Calculations on a surface W atom (bonded to 10 W, and to Cl of the adsorbate; level with the adsorbate-free surface's top heavy atom; one of 3 alike) beside adsorbed atomic Cl on clean W(110) (coverage 0.88 per nm²) with r2SCAN on r2SCAN+rVV10 geometries yield a Bader charge of W (ground state) of 0.10 e, a Bader charge of W (with the core hole, counting its charge) of -0.45 e and a range of the initial-state W 4f7/2 shifts over the like atoms (highest less lowest) of 0.05 eV.